First-principles data

| formula | space group | system | method | remark | result | expt. |
|---|---|---|---|---|---|---|
| Rb2MgCl2Br2 | I4/mmm | (001) surface, 8.4 Å film | HSE06+BSE | - | lowest direct exciton binding energy 1.548 eV; first bright exciton energy E_X 4.121 eV | - |
| Sr2MgV2O8 | R-3m | - | HSE06+BSE | - | lowest direct exciton binding energy 1.857 eV; first bright exciton energy E_X 3.637 eV; RI at 589 nm (incl. excitons) 2.042 | - |
| Ti2PdS6 | P-1 | sheet, 1 layer | HSE06+BSE | - | lowest direct exciton binding energy 0.496 eV; first bright exciton energy E_X 0.891 eV | - |
| fergusonite lutetium tantalate | C2/c | - | HSE06+BSE | doubtful | lowest direct exciton binding energy 0.812 eV; first bright exciton energy E_X 5.301 eV; RI at 589 nm (incl. excitons) 2.187 | - |
| SiSbSe3 | R-3 | two-dimensional crystal, 1 layer | HSE06+BSE | - | lowest direct exciton binding energy 0.482 eV; first bright exciton energy E_X 1.789 eV | - |
| KNbO3 | R-3 | - | HSE06+BSE | - | lowest direct exciton binding energy 1.303 eV; first bright exciton energy E_X 4.481 eV; RI at 589 nm (incl. excitons) 2.078 | KNbO3 (Amm2): refractive index 2.33 (at 633 nm) |
| Sr2TeBr2 | R-3m | sheet, 1 layer | HSE06+BSE | - | lowest direct exciton binding energy 1.016 eV; first bright exciton energy E_X 3.070 eV | - |
| HgGeSe (11-20) | P3m1 | 3.9 Å film | HSE06+BSE | - | lowest direct exciton binding energy 0.574 eV; first bright exciton energy E_X 1.178 eV | - |
| KNa2P | Pmmn | (100) surface, 4.9 Å film | G0W0+BSE | - | lowest direct exciton binding energy 0.552 eV; first bright exciton energy E_X 0.944 eV | - |
| MgI2 | R-3m | sheet, 1 layer | HSE06+BSE | - | lowest direct exciton binding energy 1.263 eV; first bright exciton energy E_X 3.915 eV | - |
| WMoSe2Te2 | C2/m | sheet, 1 layer | HSE06+BSE | - | lowest direct exciton binding energy 0.470 eV; first bright exciton energy E_X 1.390 eV | - |
| ordered In0.5Ga0.5Se | Pmma | two-dimensional crystal, 1 layer | HSE06+BSE | - | lowest direct exciton binding energy 0.520 eV | - |
| Ca3MgO8 | R-3 | - | HSE06+BSE | - | lowest direct exciton binding energy 2.504 eV; first bright exciton energy E_X 4.838 eV; RI at 589 nm (incl. excitons) 1.804 | - |
| AsNF2 | Cmc2_1 | - | HSE06+BSE | - | lowest direct exciton binding energy 1.763 eV; first bright exciton energy E_X 4.229 eV; RI at 589 nm (incl. excitons) 1.776 | - |
| zircon-type ytterbium arsenate | - | - | HSE06+BSE | - | lowest direct exciton binding energy 0.836 eV; RI at 589 nm (incl. excitons) 1.924 | - |
| ordered SnS0.5Se1.5 | Pmn2_1 | two-dimensional crystal, 1 layer | HSE06+BSE | - | lowest direct exciton binding energy 0.665 eV | - |